Simulation summary

| Formula | Space group | Case | Method | Remark | Result |
|---|---|---|---|---|---|
| a 6-atom W cluster on bare α-MoO3(010) | - | lowest heaped or upright form | r²SCAN+rVV10 | may include a change of the surface itself; an atom lies within the surface | total Bader charge of the cluster 7.76 e; net spin magnetization of the cluster by Hirshfeld partitioning 0.8 Bohr magnetons |
| zircon-type hafnium silicate | - | Al substitutional on Si adjacent to a Si antisite on the Hf site (AlSi–SiHf), charge -2, C1 symmetry, local vibrational mode: the 2nd highest of 2, mainly a stretch of O-Al, in a phonon gap | DFT (r2SCAN) | - | fraction of the mode's kinetic energy on one O atom 1.73 Å from the defect Al atom 0.53; mode kinetic energy fraction on the defect Al 0.14; fraction of the mode's kinetic energy on one O atom 1.75 Å from the defect Al atom 0.07; fraction of the mode's kinetic energy on one O atom 1.72 Å from the defect Al atom 0.04 |
| hexagonal lanthanum oxide | - | F substitutional on O adjacent to a N substitutional on O (FO–NO), charge -1, spin 1/2, on the O site with 6 La at a mean 2.73 Å and the O site with 4 La at a mean 2.39 Å, about Cs symmetry, nucleus: La with 7 O at 2.31 to 2.77 Å, 3.96 Å from the atom with the most spin | DD-PBE0 on HSE06 geometries | hardly checked against measurements for such a metal; this charge is never the stable one; the defect's images may have set the spin's place; the orbital term is left out, and may be large; the isotropic part lacks core polarization | isotropic hyperfine constant a_iso of ¹³⁹La 16.1 MHz; b(¹³⁹La) (A∥ = a_iso + 2b) 0.39 MHz |
| BPSG (Si₂₈B₆P₄O₇₅ model, Si:B:P = 14:3:2) | - | reaction B-O + H2S → B-SH + H-O of one molecule with one B-O bond, at one 1.36 Å bond picked for a low product, with the attacked B bonded to 3 O, and the leaving O to 1 B and 1 Si at an angle of 149° to the bond, in the product | r²SCAN+rVV10 | the glass is a bond-switching model; other bonds change too | B(attacked)–O(leaving) distance 3.29 Å; B···S separation of the attacked centre and the guest molecule's S 1.80 Å; d(S_molecule–H_transferred) 4.35 Å; separation between the departing oxygen and the hydrogen being transferred 0.98 Å |
| clean (010)-oriented NiSi surface (Pnma convention, b shorter than a and c) | - | surface Ni atom (bonded to 5 Si, and to Cl of the adsorbate; 0.2 Å above the adsorbate-free surface's top heavy atom) beside reacted WCl5 (split into Cl4W (on Ni and Si) and Cl (on Si)), 0.89 nm⁻² coverage | PBEsol ΔSCF on r²SCAN+rVV10 geometries | its lab check passed, but had no case like this; the thin slab distorts; the surface is metastable, as it has a lower form; its calibration, in a metal, may not carry over; other products may be lower | BE(Ni 2p3/2) relative to the Fermi edge with single-line experimental calibration 852.56 eV |
| amorphous mixed oxide of indium, gallium and zinc in the atomic proportions 2:1:2 | - | O atom (bonded to 3 In and 1 Zn; 3.02 Å from the defect) at an O vacancy (charge 0; the missing O was bonded to 1 In and 3 Zn; nearest metals Zn at 1.5 Å, In at 1.9 Å, Zn at 2.3 Å, Zn at 2.5 Å and Zn at 3.7 Å) | HSE06 on r²SCAN geometries | such values missed their lab check; a learned potential made the glass | ¹⁷O quadrupolar coupling constant C_Q 1.16 MHz |
| aqueous conversion of [Ce(C4H4O6)(OH)(H2O)4]⁺ (dodecahedral, singlet, ligand bound by 1 alcohol OH and 2 carboxyl O, protonated at alcohol O and coordinated alcohol O) to [Ce(C4H4O6)(OH)(H2O)5]⁺ (dodecahedral, singlet, ligand bound by 1 alcohol O and 1 carboxyl O, protonated at alcohol O and carboxyl O) | - | balanced by liquid water; ligand, in any protonation state: L-tartrate | PBE0-D3(BJ)/SMD//B3LYP-D4 with no outer waters | not checked against measurements | ΔG⦵ at 25 °C 11.7 kJ/mol |
| CH2CH adsorbed on Si/Ti-terminated Ti5Si3(0001) | - | - | rev-vdW-DF2 | the program warned about an electronic state; some starts fell apart, so it may be short-lived | net QTAIM charge on the adsorbate -1.32 e; adsorption-induced work function shift Δφ for a surface area of 1.44 nm² per adsorbate -0.27 eV; highest-frequency harmonic mode of the adsorbate 2961 cm-1 |
| one additional S atom incorporated in an amorphous Ti₃₅Si₂₂N₄₃ matrix | - | model-averaged, half filling of the ground-state site, ideal triplet S₂ gas | DFT (r2SCAN) | not checked against measurements; a site's energy may be too low, if the glass itself settled; a most stable site has a host atom moved to another place, and a lower one may have been missed; the glass itself settled at a site, which makes this unsure; a learned potential made the glass | log₁₀[p_gas(25 °C)/bar] -63.8; log₁₀[p_gas(100 °C)/bar] -49.0; log₁₀[p_gas(400 °C)/bar] -23.0 |
| SiH₂I₂* → SiHI₂* + H* on Si-terminated IrSi(011) (b < a < c) with 7.6 Si nm⁻² preadsorbed | - | surface cell area 1.57 nm² | optB88-vdW//rev-vdW-DF2 | the same calculation in rev-vdW-DF2 missed its lab check on clean surfaces' barriers | reaction barrier measured from the adsorbed reactant 0.19 eV; reverse barrier referenced to the products adsorbed separately 2.38 eV; energy of the activated complex relative to the reactant in the gas phase -0.51 eV |
| threefold-coordinated Si with two O and one Si neighbours and an unpaired dangling bond, near the SiO₂/Si(001) interface (model 2) | - | 0.9 Å into the amorphous SiO2 from interface 1, total charge 0, reaction: Si-F → bare Si + F in a nearby bond | HISS + transition-state theory with a kT/h prefactor | one path at one site in one model; a route with other bond changes is lower; not checked against measurements | log10 of the forward rate per second at 125 °C -28.6; log10 of the forward rate per second at 400 °C -11.4 |
| amorphous Ga-Zn oxide (Ga:Zn = 1:1) | - | O atom (bonded to 1 Ga and 3 Zn; 3.57 Å from the defect) at an O vacancy holding one H (charge -1; as H on metal; the missing O was bonded to 1 Ga and 3 Zn; nearest metals Zn at 1.7 Å, Zn at 1.9 Å, Ga at 2.2 Å, Zn at 2.6 Å and Ga at 3.2 Å) | HSE06 on r²SCAN geometries | such values missed their lab check; a learned potential made the glass; metals trap two of the electrons | ¹⁷O quadrupolar coupling constant C_Q 4.34 MHz |
| TiN(111), with a full layer of NH in the places of the next N | - | band of the bend of NH bonded to three Ti (mixed with the symmetric Ti-N stretch of NH bonded to three Ti; Ti-N stretch of NH bonded to three Ti; the 2nd highest in wavenumber of 3 such; 10 modes per cell), 0.9 nm² cell | DFT (PBEsol) | such values missed their lab check in r2SCAN+rVV10; an idealized termination; less sure, as it couples to atoms that were held | intensity-weighted ⟨ν̃_harm⟩ 612 cm-1 |
| C interstitial defect in the vicinity of the nitrided SiO₂/4H-SiC{0001} polar-face interface | - | 5.5 Å into the amorphous SiO2 from interface 1, the Si face, (0001), of 4H-SiC against nitrided SiO2, bonded to 1 O + 1 Si at charge +2, bonded to 1 O + 2 Si at charge -1 | TASK | one site in one model; a metastable level in HSE06; includes a wider rearrangement of the stack; the same calculation in HSE06 missed its lab check | position of the +2/+1 charge transition level relative to the valence-band maximum of 4H-SiC 0.50 eV |
| gas-phase formation of Ga(CH₃O)₃ and CH₄ from Ga(CH₃O)₂(CH₃) and CH₃OH by protonolysis | - | - | ωB97M-V//ωB97X-D3(BJ) | - | enthalpy change of the reaction at 298 K -49.0 kJ/mol; ΔG of reaction at 100 °C and 1 bar -39.0 kJ/mol; ΔG of reaction at 200 °C and 1 bar -35.7 kJ/mol; ΔG of reaction at 300 °C and 1 bar -32.2 kJ/mol; ΔG of reaction at 400 °C and 1 bar -28.5 kJ/mol |
| amorphous In₂O₃ | - | O atom (bonded to 4 In at 2.13 to 2.32 Å), non-defective cell, melt-quench realization 5 | DFT (r2SCAN) | such values missed their lab check; a learned potential made the glass | ¹⁷O quadrupolar coupling constant C_Q -2.51 MHz; electric-field-gradient (EFG) asymmetry η 0.52 |
| gaseous WCl5(OSiMe3)⁺ | - | doublet, cation of: pentachloro(trimethylsiloxo)tungsten | ωB97X-D3(BJ) | the ion is at best metastable | most positive spin population of an individual chlorine atom from Hirshfeld analysis 0.55; Hirshfeld spin population of the OSiMe3 ligand 0.00 |
| H₃PO₄-mediated hydrolytic cleavage of the Ge–H bond of GeH₃-H in water | - | explicit solvation by 3 extra waters, 1 molar etchant, direct channel, not via an adduct | ωB97M-V/SMD//B3LYP-D4 | this method missed its lab check | G(reactant complex) − G(separated reactants) at 25 °C 31.2 kJ/mol; G(TS) − ΣG(isolated reactants) at 25 °C for Ge–O formation and Ge–H scission with transfer of 2 H 160.1 kJ/mol; Gibbs free energy change from the separated reactants to the product complex at 25 °C 21.0 kJ/mol |
| amorphous In-Ga oxide (In:Ga = 3:1) | - | In atom (bonded to 6 O; 3.12 Å from the defect) at interstitial H (charge -1; as H on metal; nearest metals In at 1.8 Å, In at 1.9 Å, In at 3.0 Å, In at 3.1 Å and In at 3.1 Å) | DFT (r2SCAN) | such values missed their lab check, which had only other elements; a learned potential made the glass; usually not the lowest form at this charge | indium-115 quadrupolar coupling C_Q -167 MHz; electric-field-gradient (EFG) asymmetry η 0.77 |
| HfZrO4 | Pc | Ga on Hf's site next to N on O's site, polar orthorhombic phase, Hf and Zr in alternate (001) planes, charge +3, spin 1/2, on the O site with 1 Hf and 2 Zr at a mean 2.11 Å, about C1 symmetry, nucleus: O with 1 N at 1.30 Å, 1 Zr at 2.20 Å and 1 Hf at 2.42 Å, 1.3 Å from the atom with the most spin | hybrid DFT (HSE06) | - | oxygen-17 hyperfine interaction tensor eigenvalue closest to zero 16.4 MHz; intermediate-magnitude principal value of the ¹⁷O hyperfine tensor 18.6 MHz; oxygen-17 hyperfine interaction tensor eigenvalue farthest from zero -123 MHz; A_iso^core(¹⁷O) 37.6 MHz |
| bare AlN(10-10) | - | ordered monolayer of the carboxylic acid C9H18O2 (R-COOH → RCOO* + H*, R = octyl, H* on a surface anion), 4.32 molecules per nm², 2 per cell | rev-vdW-DF2 | this kind of calculation missed its lab check; such changes were mostly too negative | WF shift vs. uncoated substrate (flat-band vacuum-level step) -0.54 eV |
| Si(100)(2×1) with 0.5 ML OH and 0.5 ML H paired on each dimer, with OH confined to one side of the row | - | surface O atom (bonded to H, and to Ti of the adsorbate; accepting an H bond from O; 0.8 Å above the adsorbate-free surface's top heavy atom) beside reacted Ti(OMe)4 (turned into C4H13O5Ti (with OH from the slab, on Si)), 0.85 nm⁻² coverage | r²SCAN+rVV10 | the surface is metastable, as it has a lower form; other products may be lower | oxygen–hydrogen bond length 0.96 Å; O(surface)-Ti(adsorbate) bond distance 1.93 Å; H···acceptor distance of the hydrogen bond accepted from O 1.84 Å |
| monoclinic hafnium oxide | P2₁/c | Ta substitutional on Hf adjacent to N at an interstitial site (Ta_Hf–Nᵢ), charge +1, spin 1/2, about C1 symmetry, nucleus: O with 1 N at 1.34 Å, 1 Ta at 2.03 Å and 2 Hf at 2.53 to 2.73 Å, part of the defect, 1.34 Å from the atom with the most spin | hybrid DFT (HSE06) | this charge is never the stable one | p-projected spin magnetization within the atom's PAW sphere 0.294 electrons |
| amorphous In-Ga-Zn oxide (In:Ga:Zn = 1:3:2) | - | O atom (bonded to 1 Ga and 2 Zn; 2.94 Å from the defect) at interstitial H (charge -1; as a hydroxyl; nearest metals Ga at 2.3 Å, Zn at 2.5 Å, Zn at 3.0 Å, In at 3.2 Å and Zn at 3.4 Å) | LAK on r²SCAN geometries | such values missed their lab check; a learned potential made the glass; metals trap two of the electrons, and in HSE06 such forms are almost never as stable as charge +1 | ¹⁷O quadrupolar coupling constant C_Q 4.48 MHz |